DFT results

crystal, space group, case, method, remark, result
"Pt(111), with a quarter layer of O in fcc hollows (2×2)", -, "O atom (in CO; bonded to C) of the adsorbed product of the step Ru(dmbd)(CO)3 → Ru(dmbd)(CO)2* + CO* (dmbd = 2,3-dimethylbutadiene), coverage 0.94 per nm²", PBEsol ΔSCF on r²SCAN+rVV10 geometries, "its lab check passed, but had no case like this; the program warned about the relaxation's electronic state; the product may have lower forms", "E_B(O 1s) (E_F = 0, calibrated to one experimental line) 532.80 eV"
the gas-phase protolysis SiH(N(CH3)2)3 + HBr → SiBr(N(CH3)2)3 + H2, -, -, ωB97X-D3(BJ), -, distance between the newly bonded Si and Br atoms in the first product 2.26 Å; Mayer bond order between the newly bonded Si and Br atoms in the first product 1.04; Hirshfeld partial charge on the Si atom of the first product 0.43 e; second-product H–H separation for the newly formed bond 0.76 Å; second-product Mayer bond order for the new H-H bond 1.00
h-BN, P63/mmc, "Mg on B's site, net spin 1 μB at charge 0 and 0 μB at charge -1", r²SCAN + one-dimensional multiphonon theory with HSE06 coupling, "it has rearranged away from the named sites; from an extrapolated curve; other routes probably dominate; such values missed their lab check badly, and real capture can be far faster", hole capture cross section by direct multiphonon emission at 300 K for the defect in charge state -1 2.3e-16 cm²
pristine (001) facet of monoclinic-phase ZrO₂, -, "etch step *ZrBr + HBr(g) → *ZrBr-Br + H (on 1 O), where Br is shared with Zr (HBr splitting its H-Br bond; once the site has reacted with 1 HBr), 1.07 nm² supercell", r²SCAN+rVV10, "the saddle may be that of another motion; the surface is metastable, as it has a lower form", zero-point energy term ΔZPE in the reaction barrier from the adsorbed state -0.02 eV; ZPE(TS) − ZPE(separated reactants) 0.02 eV
HfZrO4, Pc, "N on O's site next to Ti on Hf's site, polar orthorhombic phase, Hf and Zr in alternate (001) planes, charge 0, spin 1/2, on the O site with 2 Hf and 1 Zr at a mean 2.11 Å, about C1 symmetry", DD-PBE0 on HSE06 geometries, this charge is never the stable one, integrated spin density summed over all Hf sites 0.00 electrons; integrated spin density summed over all N sites 0.83 electrons; integrated spin density summed over all O sites 0.19 electrons; integrated spin density summed over all Ti sites -0.02 electrons; integrated spin density summed over all Zr sites -0.01 electrons
ScAl, Pm3̄m, "free-standing (110) nanofilm (thickness 0.24 nm), number of atomic layers N = 1", RPBE on rescaled r²SCAN geometries, the relaxation wasn't fully converged, "electronic density of states at the Fermi energy, N(E_F) 1.46 states/(eV atom)"
"Si(CH₃)(OH)₂–OSiH₃ + HF (aqueous Si–O cleavage, low-k organosilicate cluster model)", -, "6 added explicit waters, c(etchant) = 1 mol/L, along the associative path", ωB97M-V/C-PCM//B3LYP-D4, this method missed its lab check, "effective activation Gibbs energy at 25 °C (maximum rise above the lowest preceding minimum, reactants included) 68.0 kJ/mol; log₁₀(k_TST/s⁻¹) per bond (25 °C, [etchant] = 1 M) 0.9"
hexagonal La2O3, P-3m1, "F on O's site next to Ge on La's site, charge +1, spin 1/2, on the O site with 6 La at a mean 2.73 Å, about Cs symmetry, nucleus: La with 7 O at 2.34 to 2.70 Å, 3.48 Å from the atom with the most spin", DD-PBE0 on HSE06 geometries, this charge is never the stable one, Voronoi spin population of the atom 0.005 electrons
wurtzite AlN co-doped with Sr (12.5% of cation sites) and Zr (12.5% of cation sites), -, "cell relaxed to zero stress, single Al₃₆Sr₆Zr₆N₄₈ SQS, all units switched together via the layered hexagonal phase", r²SCAN+rVV10, -, average displacement of the anions with respect to the cations 1.173 Å; path-averaged Z* per anion -3.01 e
"HfO₂:Sc (Pca2₁, 12.5% cation-site substitution, 3.12% of O sites vacant for charge balance)", -, "Hf₂₈Sc₄O₆₂ SQS (one configuration), (001) film strained biaxially by -2%, collective polarization reversal, o-t-o path", r2SCAN meta-GGA, the same calculation in r2SCAN+rVV10 missed its lab check; the tetragonal structure is distorted; real films switch at far lower fields, "E_c (intrinsic, max. path slope, forward) 20.0 MV/cm; intrinsic E_c from the steepest slope of the path (backward) 11.4 MV/cm"
wurtzite GaN, P63mc, "interstitial Rh, charge +2, spin 1/2, about Cs symmetry", DD-PBE0 on HSE06 geometries, -, integrated spin density summed over all Ga sites 0.04 electrons; integrated spin density summed over all N sites 0.30 electrons; integrated spin density summed over all Rh sites 0.65 electrons
"Si(OH)₃-GeH₃ + H₂SO₅ reaction in water (Si–Ge bond oxidation, cluster model of SiGe)", -, "3 additional explicit water molecules, 1 M preassociated etchant, stepwise oxidation", LC-ωPBE-D3(BJ)/SMD//B3LYP-D4, this method missed its lab check; the change with temperature is unreliable; ωB97M-V's barriers for Ge and SiGe are far above those from measured etch rates, per-bond log10 TST rate (rate in s⁻¹) for 1 M preassociated etchant at T = 80 °C -3.2; per-bond log10 TST rate (rate in s⁻¹) for 1 M preassociated etchant at T = 130 °C -2.5
"Y,W-codoped polar orthorhombic ZrO₂ (Pca2₁) with 12.5% Y and 6.25% W on the cation sites", -, "0 GPa, one Zr₂₆Y₄W₂O₆₄ quasirandom supercell, spatially uniform +P to −P switching, cross-plane oxygen motion through Pbcm", r²SCAN+rVV10, not checked against measurements, "ferroelectric switching energy barrier 152.9 meV per formula unit; end-point energy difference of the switching path (final minus initial) at fixed dopant arrangement 2.1 meV per formula unit; ferroelectric polarization P_s along c, half of the total reversal 2P_s 69.9 μC/cm²"
quartz (SiO₂), P3₂21, "C_{O}–F_{O} complex, total magnetization (μB): 0 for q = +1, 1 for q = 0", HSE06 hybrid DFT, -, ΔQ (+1/0) 2.36 amu^½ Å; maximum ionic displacement between the +1 and 0 charge states 0.22 Å
amorphous In-Ga-Zn oxide (In:Ga:Zn = 2:3:1), -, "O atom (bonded to 2 In, 1 Ga and 1 Zn at 2.06 to 2.22 Å), defect-free, quenched sample 8", r²SCAN with semicore states, such values missed their lab check; a learned potential made the glass, nuclear quadrupole coupling constant C_Q of ¹⁷O -1.73 MHz
diamond-cubic Ge, Fd-3m, "P on Ge's site next to Si on Ge's site, at the measured lattice, charge +1, C3v symmetry, local vibrational mode: the 2nd highest of 3, 2-fold degenerate", r2SCAN meta-GGA, -, "fractional contribution of the defect's silicon atom to the kinetic energy of the mode 0.73; fractional contribution of the defect's phosphorus atom to the kinetic energy of the mode 0.09; largest single-atom fractional contribution to the mode kinetic energy among the 3 Ge neighbors 2.42 Å away from the Si of the defect 0.05; 2nd largest fractional contribution to the mode kinetic energy among the 3 Ge neighbours 2.42 Å away from the Si of the defect 0.05; squared amplitude of the normalised mass-weighted eigenvector on a Ge atom 2.42 Å from the defect Si, 3rd largest of 3 such values 0.05"